Computed values

CCSD(T)//ωB97X-D3(BJ) gives the gas-phase formation of SiClI3 and CH4 from SiClI2CH3 and HI by protonolysis an enthalpy of reaction at 298 K of -55.5 kJ/mol. r2SCAN+rVV10 on r2SCAN geometries predicts that one impact of a neutral 25 eV Ar atom on hydroxylated α-cristobalite SiO2(101) surface (4.9 ≡Si–OH per nm²) with HCl added at 4.9 per nm² (incident at 0° to the surface normal, trajectory 1.69 Å from H (height 0.7 Å above the top) and 1.79 Å from a top-level O, 0 K slab, snapshot at peak projectile force) (remark: not checked against measurements; one trajectory, not a mean) has an E_pot relative to the resting slab plus the isolated projectile of 13.82 eV. RPBE ΔSCF on r2SCAN+rVV10 geometries predicts that an N atom (in C4H12N2Ti; bonded to 2 C and Ti, and to W of the surface) of the adsorbed product of the step Ti(NMe2)3* → Ti(NMe2)2* + NMe2* (earlier: Ti(NMe2)4 dissociates at its bond to NMe2) on clean (110) surface of tungsten (surface coverage 0.88 nm⁻²) (remark: not checked against measurements; the product may have lower forms) has a N 1s BE shift vs. N bonded to 2 C and Ti in Ti(NMe2)4(g) (adsorbate-free surface WF added) of 0.42 eV. RPBE on rescaled r2SCAN geometries predicts that a freestanding 0.81-nm-diameter nanowire oriented along the [2-1-10] direction of ditantalum nitride (space group P-3m1) (periodic Ta8N4 cell of 12 atoms, current parallel to the wire, at 300 K) (remark: not checked against measurements) has a ballistic electrical conductance for a chemical potential shift of -0.2 eV of 3.61 G₀, a ballistic electrical conductance for a chemical potential shift of -0.1 eV of 2.72 G₀, a ballistic electrical conductance for a chemical potential shift of +0.1 eV of 3.62 G₀ and a ballistic electrical conductance for a chemical potential shift of +0.2 eV of 4.11 G₀. harmonic transition-state theory on optB88-vdW//rev-vdW-DF2 gives the surface reaction Si2H6_ad → SiH3SiH2_ad + H_ad on Si-terminated MoSi2(112) (tetragonal phase) in the presence of 5.6 coadsorbed I per nm² (surface cell area 1.24 nm²) (remark: the same calculation in rev-vdW-DF2 missed its lab check on clean surfaces' barriers; the surface itself rearranges; the barrier may be far too high, as the path may not begin at the reactant's lowest pose; the layer rearranges into a higher form than its reference, and a lower one may exist; the search may have missed a lower arrangement of the layer) a log10 of the forward rate coefficient in s⁻¹ at 200 °C of 1.4, a log10 of the forward rate coefficient in s⁻¹ at 300 °C of 3.1 and a log10 of the forward rate coefficient in s⁻¹ at 400 °C of 4.3. r²SCAN gives Hf0.5Zr0.5O2:Ga (Pca2₁, 12.5% cation-site substitution, 3.12% of O sites vacant for charge balance) (lattice-matched to the polar phase's (001) plane under 0% biaxial strain, own minimum-energy orientation, cation disorder from a single Hf14Zr14Ga4O62 SQS) (remark: not checked against measurements) a ΔE relative to the polar Pca2_1 film of 0.0 meV per formula unit. harmonic transition-state theory on r2SCAN+rVV10//rev-vdW-DF2 predicts that the reaction Hf(NH2)(Cp)* + H* → Hf(NH2)* + CpH* on Hf/N-terminated HfN(100) (remark: the same calculation in rev-vdW-DF2 missed its lab check on barriers; close to its periodic image, so may depend on the cell's size; a lower minimum lies just before the saddle; only an estimate, as no saddle converged) has a log10 of the forward rate constant in s⁻¹ at 200 °C, per site at unit coverages of -12.6, a log10 of the forward rate constant in s⁻¹ at 300 °C, per site at unit coverages of -8.2 and a log10 of the forward rate constant in s⁻¹ at 400 °C, per site at unit coverages of -5.1. r2SCAN ΔSCF on r2SCAN+rVV10 geometries predicts that a W atom (in Cl4W; bonded to 4 Cl, and to Si and Ni of the surface) of reacted WCl5 (split into Cl4W (on Ni and Si) and Cl (on Si)) on clean NiSi(010) slab (Miller indices referred to the Pnma cell with b shortest) (surface coverage 0.89 nm⁻²) (remark: not checked against measurements; the thin slab distorts; the surface is metastable, as it has a lower form; other products may be lower; about the mean of a spin-split line; less sure for a transition metal in a compound) has a XPS chemical shift of W 4f7/2 vs. W bonded to 6 F in WF6(g) (adsorbate-free surface work function added) of -9.17 eV, a W 4f7/2 binding-energy shift excluding final-state relaxation, with the pre-adsorption surface work function added (reference: W bonded to 6 F in gas-phase WF6) of -5.08 eV and a final-state (FS) term of the W 4f7/2 CLS (ref. W bound to 6 F in WF6 gas, adsorbate-free surface WF added) of -4.09 eV. CCSD(T)//ωB97X-D3(BJ) predicts that the gas-phase dissociative electron attachment e⁻ + SiF(OMe)3 → Si(OMe)3⁻ + F (remark: not checked against measurements) has a thermodynamic energy threshold E_thr at 0 K of 5.68 eV. transition-state theory on rev-vdW-DF2//r2SCAN+rVV10 predicts that the etch step (*N)SiF3 + H2O(g) → *NH + SiF3(OH)(g) (H2O breaking the last Si-N back bond; once the site has reacted with 2 HF; the site also has a dative bond to *NH2) on (10-10)-oriented β-Si3N4 covered by NH2 and NH species at respective areal densities of 4.5 and 4.5 per nm² (1.32 nm² surface cell) (remark: r2SCAN+rVV10 missed its lab check on barriers; a higher saddle may lie on the way) has a log10(r/s⁻¹) for barrier crossing per vacant site from the gas at 1 Torr and 25 °C of -0.9, a log10(r/s⁻¹) for barrier crossing per vacant site from the gas at 1 Torr and 250 °C of 0.1, a log10(r/s⁻¹) for barrier crossing per vacant site from the gas at 1 Torr and 600 °C of 0.7, a log10 of the elementary-step rate constant in s⁻¹ from the adsorbed state at T = 25 °C of -0.2, a log10 of the elementary-step rate constant in s⁻¹ from the adsorbed state at T = 250 °C of 4.9 and a log10 of the elementary-step rate constant in s⁻¹ from the adsorbed state at T = 600 °C of 7.5. HSE06 gives a Se-on-O substitution (SeO) in β-gallium oxide (oxygen site having 3 gallium neighbours, mean distance 1.91 Å, excess of spin-up over spin-down worth 0 μB at charge +2 and 1 μB at charge +1) (remark: a lower electronic state was found; one charge is never the lowest (negative U); one vibration describes it poorly; the host also self-traps holes; from an extrapolated curve; such barriers missed their lab check, and real ones can be far lower) a hole capture barrier from Marcus theory (initial charge state +1) of 0.01 eV. PBE0-D3(BJ) on r2SCAN+rVV10 geometries gives the reaction Zr-O + NH3 → Zr-NH2 + H-O of one molecule with one Zr-O bond in a-Zr2Al2O7 (one 2.03 Å Zr–O bond picked for a low transition state and a low product, attacked Zr bonded to 7 O, leaving O bonded to 1 Al and 2 Zr at 104° and 129° to the bond) (remark: a learned potential made the glass) a calculated band gap at Γ of the host cell before the molecule is added of 5.81 eV and a calculated Eg (supercell, Γ, pre-reaction complex) of 5.84 eV. LC-ωPBE-D3(BJ)/SMD//B3LYP-D4 predicts that the reaction of Si(NHSiH3)2(OH)-NHSiH3 (cluster model of silicon nitride) with H2O2 in water that cleaves the Si-N bond of the cluster while leaving the O-O bond of H2O2 intact (3 additional explicit water molecules, 1 M etchant, associative mechanism) (remark: this method missed its lab check) has a ΔGRC relative to isolated reactants (T = 25 °C) of 23.1 kJ/mol, a Gibbs free energy of the first transition state (Si-O bond formation) relative to the separated reactants at 25 °C of 96.6 kJ/mol, a ΔGIM relative to the sum of the isolated reactants (adduct intermediate, T = 25 °C) of 44.1 kJ/mol, a ΔG‡(TS2) with respect to the separated reactants for Si–N bond scission at 25 °C of 47.7 kJ/mol and a product-complex free energy at 25 °C, referenced to the free reactants of 12.4 kJ/mol. r²SCAN gives an In atom (bonded to 6 O; 2.44 Å from the defect) at an O vacancy (charge +2; the missing O was bonded to 4 In; nearest metals In at 2.3 Å, In at 2.4 Å, In at 2.4 Å, Zn at 2.8 Å and In at 3.3 Å) in amorphous In-Ga-Zn oxide (In:Ga:Zn = 1:1:2) (remark: not checked against measurements; a learned potential made the glass; includes a lasting rearrangement of the glass; without the cell's charged background, about 0.2 eV higher per unit of positive charge; with the core hole its sign may differ) an initial-state chemical shift of the In 1s binding energy from its mean in the defect-free film of 0.19 eV and an initial-state In 1s core-level shift (CLS) from the same atom's binding energy in the pristine structure of -0.11 eV. r²SCAN gives B on Ge's site next to Bi on Ge's site in diamond-cubic Ge (space group Fd-3m) (at the measured lattice, charge 0, C3v symmetry, local vibrational mode: the highest of 2, 2-fold degenerate) a harmonic wavenumber ν̃ of 561 cm⁻¹, an ω_harm (64-site cell, 1 k-point) of 545 cm⁻¹ and a harmonic LVM frequency for ¹⁰B instead of ¹¹B at the defect B site of 587 cm⁻¹. r²SCAN predicts that an O atom (bonded to 2 In and 1 Ga; 2.52 Å from the defect) at an O vacancy holding one H (charge +1; as H on metal; the missing O was bonded to 2 In and 2 Ga; nearest metals Ga at 1.9 Å, Ga at 2.2 Å, In at 2.4 Å, In at 2.4 Å and Zn at 3.5 Å) in amorphous In-Ga-Zn oxide (In:Ga:Zn = 2:3:1) (remark: not checked against measurements; a learned potential made the glass; without the cell's charged background, about 0.2 eV higher per unit of positive charge; with the core hole its sign may differ) has an initial-state chemical shift of the O 1s binding energy from its mean in the defect-free film of 0.29 eV and an initial-state O 1s core-level shift (CLS) from the same atom's binding energy in the pristine structure of 0.47 eV. r2SCAN molecular dynamics gives one impact of a neutral 25 eV Ar atom on Si(100)-(2×1), with one H on each dimer atom, after 6.8 exchanges per nm² of H for Cl (incident along the normal, on a line that passes 1.95 Å from Cl 1.9 Å above the top and 1.23 Å from Si 2.5 Å below the top, slab at 0 K, depths below the host's highest atom, negative above it) (remark: one trajectory, not a mean) a ΔE_pot at 1.2 fs of -0.02 eV, a ΔE_pot at 7.1 fs of 0.04 eV, a ΔE_pot at 13 fs of 0.57 eV, a ΔE_pot at 19.1 fs of 2.42 eV, a ΔE_pot at 25.5 fs of 4.80 eV and a ΔE_pot at 32.3 fs of 4.15 eV. r2SCAN + T-matrix and Boltzmann transport predicts that interstitial F (F(i)) in zinc-blende aluminum phosphide (q = -1, no scattering by free electrons or holes) (remark: this method missed its lab check on dopants that give free carriers; the defect's scattering is probably a little low; rough, as an atom is too loosely held to be harmonic) has a κ_lat(300 K) at a defect concentration of 1×10¹⁷ cm⁻³ of 105 W/(m K), a 300 K lattice thermal conductivity at a defect density of 1E18 cm-3 of 103 W/(m K), a 300 K lattice thermal conductivity at a defect density of 1E19 cm-3 of 88.1 W/(m K), a lattice thermal conductivity κL (300 K, 1e20 defects/cm³) of 45.9 W/(m K) and a κ_lat(300 K) at a defect concentration of 1×10²¹ cm⁻³ of 16.2 W/(m K). r2SCAN on r2SCAN+rVV10 geometries predicts that a surface Zn atom (bonded to 2 F and O, and to I of the adsorbate; 1.3 Å below the adsorbate-free surface's top heavy atom) beside reacted SiH2I2 (split into FH2ISi (with F from the slab, with no bond to the surface) and I (on Zn)) on wurtzite ZnO(10-10) face after fluorination to 11.9 F atoms per nm² (surface coverage 0.75 nm⁻²) (remark: the surface is metastable, as it has a lower form; other products may be lower) has a Bader charge on Zn in the ground state of 1.26 e and a Q_Bader of Zn (final state, incl. core-hole charge) of 1.79 e. r2SCAN on HSE06 geometries gives a Ta–H defect pair (Ta(Hf)–H(i)) in ordered Hf0.5Zr0.5O2 (space group Pc) (polar orthorhombic phase, Hf and Zr in alternate (001) planes, charge -1, spin 1/2, about C1 symmetry, nucleus: Zr with 7 O at 2.03 to 2.27 Å, 3.42 Å from the atom with the most spin) (remark: hardly checked against measurements for such a metal; the isotropic part is numerically unsure by about 3 MHz; the isotropic part lacks core polarization; in a test radical the isotropic part was over 25% off the all-electron value) an isotropic hyperfine parameter a for zirconium-91 of -7.52 MHz. HSE06 on r2SCAN+rVV10 geometries gives wurtzite Al0.75Sc0.25N with Ca on 8.33% of the cation sites and Zr on 8.33% of the cation sites (stress-free, one quasi-random Al28Sc12Zr4Ca4N48 cell) (remark: this method missed its lab check) a calculated energy gap (counting any defect levels) of 3.1 eV. PBEsol ΔSCF on r2SCAN+rVV10 geometries gives a surface Zr atom (bonded to 6 O, and to O of the adsorbate; 1.2 Å below the adsorbate-free surface's top heavy atom) beside intact adsorbed benzaldehyde on hydroxylated monoclinic ZrO2(-111) surface (4.5 bridging OH/nm²) (surface coverage 0.75 nm⁻²) (remark: its lab check passed, but had no case like this; a bond of the surface opens; less sure for a transition metal in a compound) a Zr 3d5/2 CLS relative to the substrate component of 0.17 eV. r2SCAN+rVV10 predicts that the reaction Al(dmae)* + F* + Hdmae(g) → Al(dmae)2* + HF(g) (dmae = 2-dimethylaminoethoxide) at a top Al atom (originally bonded to 5 F) on α-AlF3(01-12) at its fivefold site (1.92 nm² cell) (remark: not checked against measurements; a state may be metastable) has an energy of reaction for ligand uptake of -0.42 eV. HSE06 on r2SCAN geometries gives an O atom (bonded to 3 Ga at 1.91 to 2.09 Å) in amorphous gallium zinc oxide with an atomic Ga:Zn ratio of 5:1 (quenched sample no. 8, free of defects) (remark: such values missed their lab check; a learned potential made the glass) an electric quadrupole coupling constant C_Q of the O-17 nucleus of 2.63 MHz. r²SCAN gives S trapped at a vacancy of N in TaN (space group P-6m2) (S next to 6 Ta and 8 N) an energy quantum of the softest of the three localised sulfur vibrations with the host held fixed of 61 meV, a S vibrational energy ħω (middle of three modes, frozen host lattice) of 61 meV and a vibrational quantum hν of S in a rigid host (stiffest of three modes) of 64 meV. RPBE + harmonic transition-state theory on rescaled r2SCAN geometries and vibrations predicts that Ar migration by the interstitial mechanism in TiAl (space group P4/mmm) (in the fastest direction, within the (001) plane, under 1 bar of Ar, as if the solution stayed dilute and no compound formed) (remark: not checked against measurements; run without spin, though r2SCAN would give the crystal moments; reaching this path from the most stable site may cost more) has a log₁₀ of the permeability Φ (atoms m⁻¹ s⁻¹) at 100 °C of -114.7, a log₁₀ of the permeability Φ (atoms m⁻¹ s⁻¹) at 400 °C of -56.6 and a log₁₀ of the permeability Φ (atoms m⁻¹ s⁻¹) at 800 °C of -29.5. r2SCAN+rVV10 predicts that a shorted capacitor of wurtzite Zn0.67Mg0.33O (0001) between Rh(111) electrodes (8 cation planes thick, ordered alloy with zigzag chains of the rarer cation, fcc Rh strained to fit the film, abrupt single-domain model, at the interface that the polarization points toward) (remark: not checked against measurements) has a 2D density of Zn(film)···Rh(electrode) close contacts of 15.9 per nm², a smallest interatomic separation between film-side Zn and electrode-side Rh of 2.55 Å, an average contact length d_avg from zinc in the film to rhodium in the electrode of 2.74 Å, a 2D density of Mg(film)···Rh(electrode) close contacts of 9.8 per nm², a smallest interatomic separation between film-side Mg and electrode-side Rh of 2.73 Å and an average contact length d_avg from magnesium in the film to rhodium in the electrode of 3.03 Å. r²SCAN predicts that an added Al atom (bonded to 1 O at 1.84 Å and 4 N at 2.03 to 2.12 Å; 0.4 Å outside the electrode's outer plane) at Al on Ti's site (0.4 Å outside the electrode's outer plane) in a stack of (010)-oriented monoclinic HfO2 between two (001)-oriented TiN electrodes (remark: one small model of the interface; the stack has a lower, rebuilt form) has a Bader charge on Al in the ground state of 2.54 e. ωB97M-V/SMD//B3LYP-D4 predicts that the splitting of the germanium model compound Ge(GeH3)(OH)2-GeH3 at the Ge-Ge bond by the HF2⁻ anion in water (4 additional explicit water molecules, 1 M etchant, associative mechanism) (remark: this method missed its lab check) has an Eel(product complex) − Eel(separated reactants) of -49.0 kJ/mol. RPBE ΔSCF on r2SCAN+rVV10 geometries gives an N atom (bonded to C and Ta, and to Ru of the surface) of intact adsorbed Ta(NtBu)(NEt2)3 on clean (0001) surface of ruthenium (surface coverage 0.63 nm⁻²) (remark: its lab check passed, but had no case like this) a binding energy of the N 1s photoemission line (zero at the Fermi level, calibrated using one measured line) of 396.78 eV. optB88-vdW//rev-vdW-DF2 gives the reaction Ir(Me-amd)(CO)2* → Ir(CO)2* + Me-amd* on Ir(111) precovered with 7.4 Si per nm² (1.61 nm² cell, Me-amd: N,N'-dimethylacetamidinate) (remark: the same calculation in rev-vdW-DF2 missed its lab check on clean surfaces' barriers; the barrier may be far too high, as the path may not begin at the reactant's lowest pose; the path may rise further; only an estimate, as no saddle converged) a transition-state level on the energy profile, with the gas-phase reactant as zero of -1.69 eV. r2SCAN+rVV10 gives Hf0.5Zr0.5O2:Sr (Pca2₁, 3.12% cation-site substitution, 1.56% of O sites vacant for charge balance) ((001) thin film under +2% biaxial strain, one quasirandom Zr16Hf15SrO63 supercell) a half the trace of the in-plane stress tensor (tensile positive) of 7.9 GPa.